Simulation summary

[hybrid DFT (HSE06)] interstitial O in amorphous In-Ga-Zn oxide (In:Ga:Zn = 4:1:1), at a site where it rests at charge 0 as a peroxide ion, with O bonded to In at 2.32 Å, In at 2.35 Å, Zn at 2.49 Å, and O bonded to In at 2.24 Å, In at 2.27 Å, In at 2.62 Å (remark: a learned potential made the glass; not checked against measurements, and a related check on crystals missed; one site in one model; includes a lasting rearrangement of the glass): transition level above valence band (0/-2) = 1.71 eV
[DFT-PBEsol] cubic Pd (Fm-3m, No. 225), foreign Cd atom on the (111) crystal face, vicinal (332) face without reconstruction, 12.7 Å terraces separated by close-packed B ledges (triangular microfacets), one ledge-attached Cd adatom per 8.2 Å of ledge: height above the unrelaxed step edge = -0.01 Å, offset from the unrelaxed step edge towards the lower terrace = 2.30 Å, shortest Cd-Pd distance = 2.70 Å
[DFT (r2SCAN)] amorphous phase of In-Ga-Zn-O with 3:1:1 cation stoichiometry, O atom (bonded to 2 In and 2 Ga; to 2 In and 1 Ga without the defect; 2.98 Å from the defect) at interstitial H (charge -1; as a hydroxyl; nearest metals Ga at 2.5 Å, In at 2.7 Å, In at 3.0 Å, In at 3.0 Å and In at 3.3 Å) (remark: such values missed their lab check; a learned potential made the glass; it may ionize in a larger cell; metals trap two of the electrons, and in HSE06 such forms are almost never as stable as charge +1; includes a lasting rearrangement of the glass): quadrupole coupling C_Q of ¹⁷O = 2.45 MHz, field-gradient asymmetry η = 0.48
[hybrid DFT (HSE06)] orthorhombic HfO2 (Pca21, No. 29) with 6.25% of its cations replaced by Al, one (001) cation plane being filled before the adjacent one is started, and 1.56% of its O sites left vacant to balance the charge, zero stress, Hf30Al2O63 supercell, single domain, axis 1 ∥ long axis, axis 3 ∥ P (fluorite reference) (remark: not checked against measurements): piezoelectric constant d33 = -2.2 pm/V, piezoelectric constant d31 = -7.5 pm/V, piezoelectric constant d32 = -0.6 pm/V, piezoelectric constant d15 = -7.2 pm/V, piezoelectric constant d24 = 5.6 pm/V, piezoelectric constant d33,f of a clamped film (along c) = -3.85 pm/V
[ωB97X-D3(BJ)] gaseous IrBr(CO), name: bromo(carbonyl)iridium: zero-point energy = 0.239 eV, lowest harmonic wavenumber = 35 cm-1, highest harmonic wavenumber = 2160 cm-1
[DFT (r2SCAN)] the Σ19 (331)[1-10] symmetric tilt grain boundary in CsCl-type NiAl (remark: not checked against measurements; a lower structure may exist): grain boundary energy = 1.379 J/m², excess volume per area = 0.32 Å
[r2SCAN + Boltzmann transport with a constant mean free path] orthorhombic PdZrGe (Pnma, No. 62), structure optimized with r2SCAN, axes chosen so that c > a > b (remark: this method missed its lab check; its Fermi surface is small, so slight doping could change this greatly; the bands' parts of the mean Hall coefficient nearly cancel, so unequal scattering could change even its sign): apparent carrier density from the size of the mean Hall coefficient at 295 K = 0.203 ×10²² cm⁻³, Hall mobility at 295 K per nm of mean free path = 1.71 cm²/(V s)
[CCSD(T)//ωB97X-D3(BJ)] the gas-phase dissociation AlH(OSiH3) → Al(OSiH3) + H (remark: not checked against measurements): bond dissociation energy at 0 K = 1.41 eV
[rev-vdW-DF2//r2SCAN+rVV10] bare Mo(110), reaction Me* → CH2* + H* (ligand's decomposition on a metal; following CH4 → Me* + H), 1.12 nm² cell (remark: not checked against measurements): reaction energy = -0.17 eV, reaction energy (to the product, at the best site found) = -0.27 eV
[HSE06 on r2SCAN geometries] a-Ga-Zn-O (cation ratio Ga:Zn = 2:1), Ga atom (bonded to 5 O; to 4 O without the defect; 3.84 Å from the defect) at interstitial H (charge -1; as H on metal; nearest metals Ga at 1.6 Å, Ga at 1.9 Å, Ga at 2.6 Å, Zn at 2.7 Å and Zn at 3.2 Å) (remark: such values missed their lab check; a learned potential made the glass; usually not the lowest form at this charge): quadrupole coupling C_Q of ⁷¹Ga = -10.9 MHz
[RPBE ΔSCF on r2SCAN+rVV10 geometries] clean Ir(111), Si atom (bonded to H and 3 Cl, and to Ir of the surface) of intact adsorbed SiHCl3, surface coverage 0.98 nm⁻² (remark: not checked against measurements; partly dissociated, with a bond stretched by over 18%; at best metastable, as a reacted form is lower): core-level Si 2p3/2 binding-energy shift (relative to Si bonded to H and 3 Cl in gaseous SiHCl3, after adding the adsorbate-free surface's work function) = -3.05 eV
[PBEsol ΔSCF on r2SCAN+rVV10 geometries] O-precovered Ru(0001) (0.25 ML, hcp sites, 2×2), surface Ru atom (bonded to O and 9 Ru, and to 2 C of the adsorbate; 1.0 Å below the adsorbate-free surface's top heavy atom) beside intact adsorbed benzaldehyde, surface coverage 0.99 nm⁻² (remark: its lab check passed, but had no case like this; a bond of the surface opens): core-level Ru 3d5/2 binding energy (from the Fermi level, calibrated to one measured line) = 280.02 eV, core-level Ru 3d5/2 binding-energy shift (relative to the substrate's own line) = 0.03 eV
[ωB97M-V/SMD//B3LYP-D4 with no outer waters] [Co(C3H5NO2S)(H2O)3] in aqueous solution, octahedral, quartet, ligand bound by 1 amine N, 1 carboxyl O and 1 thiol S; ligand, in any protonation state: L-cysteinate: Wiberg bond order from Co to the ligand's carboxyl O = 0.17, Wiberg bond order from Co to the ligand's amine N = 0.19, Wiberg bond order from Co to the ligand's thiol S = 0.40, lowest Wiberg bond order from Co to water = 0.12, highest Wiberg bond order from Co to water = 0.13
[B2GP-PLYP-D3(BJ)//ωB97X-D3(BJ)] gas-phase dissociative ionization e⁻ + Al(nBu)Cl2 → Al(nBu)Cl + Cl⁺ + 2 e⁻ (remark: not checked against measurements): thermochemical threshold energy at 0 K = 17.95 eV
[LC-ωPBE-D3(BJ)/SMD//B3LYP-D4] breaking of the Si-Ge bond in a cluster model of SiGe, Si(GeH3)2F-GeH3, on reaction with F⁻ in the aqueous phase, with 3 extra explicit water molecules and 1 M etchant, via an associative route (remark: this method missed its lab check; ωB97M-V's barriers for Ge and SiGe are far above those from measured etch rates): Gibbs energy barrier at 25 °C (largest rise from the reactants or any minimum reached first) = 74.0 kJ/mol, log10 of the Eyring rate per bond in s⁻¹ (25 °C, 1 mol/L of etchant) = -0.2
[HSE06 ΔSCF on r2SCAN geometries] zinc-blende Si0.5Ge0.5, substitutional N on the Si site (N_Si), an ordered alloy, charge -1, atom: Ge with 3 Si at 2.39 to 2.40 Å and 1 N at 3.05 Å, 3.1 Å from the defect (remark: such values missed their lab check; metastable, as the same atoms form a lower defect; one k-point can split like atoms by about 0.3 eV): core-level Ge 2p binding-energy shift (relative to the perfect crystal) = -1.27 eV
[optB88-vdW on rev-vdW-DF2 geometries] clean W(110), ordered monolayer of the carboxylic acid C11H5F17O2 (R-COOH → RCOO* + ½ H2, R = 1H,1H,2H,2H-perfluorodecyl), molecular coverage 2.83 nm⁻², 1 per periodic cell (remark: not checked against measurements; noisy by about 0.05 eV): work function of the uncoated surface = 5.08 eV
[ωB97M-V//ωB97X-D3(BJ)] dissociative electron attachment to gas-phase SnF2Cl yielding F⁻ and SnFCl (remark: not checked against measurements): thermochemical threshold energy at 0 K = -0.59 eV
[r2SCAN-D4//ωB97X-D3(BJ)] the gas-phase dissociative electron attachment e⁻ + AlMe2(AsH3) → AlMe(AsH3) + CH3⁻ (remark: not checked against measurements): thermochemical threshold energy at 0 K = 2.39 eV
[B2GP-PLYP-D3(BJ)//ωB97X-D3(BJ)] the gas-phase dissociative electron attachment e⁻ + IrOI2 → IrOI + I⁻ (remark: not checked against measurements; a ground state's spin is unsure): thermochemical threshold energy at 0 K = -0.39 eV
[DFT (r2SCAN)] an O vacancy in a stack of orthorhombic Hf0.5Zr0.5O2 between TiN(111) electrodes with 5.6 more O per nm², 3.8 Å from the electrode's outer plane at interface 2, in the orthorhombic Hf0.5Zr0.5O2, at a site bonded to 1 Hf + 2 Zr, 6.3×10¹³ per cm² (remark: one site in one model; the oxide holds a little charge at the Fermi level; only its sign was checked against measurements): shift of the electron barrier (positive if the effective work function rises) = 0.02 eV
[DFT-PBEsol] isolated Cu adatom at an Ag-alloyed B-type step edge on Cu(111) (Ag in alternate edge sites) (remark: the adatom is metastable, as it's lower once it enters or rearranges the surface; the added element's arrangement is assumed): energy at the step's foot relative to the terrace = -0.632 eV
[rev-vdW-DF2] MoOBr adspecies on the Si termination of tetragonal MoSi2(112) (remark: this method missed its lab check): adsorption energy (negative if bound) = -5.78 eV, formation energy (against Mo(s), HBr(g), H2O(g) and H2(g)) = -2.39 eV
[DFT-PBEsol] cubic Sc2O3, C interstitial (C_i), minimum-energy geometry along the jump path (remark: a rival form or path lies close; not checked against measurements): relaxation volume (charge +4, Fermi level at the valence band top) = 17.1 Å³, relaxation volume (charge +4, Fermi level at the conduction band bottom) = 21.0 Å³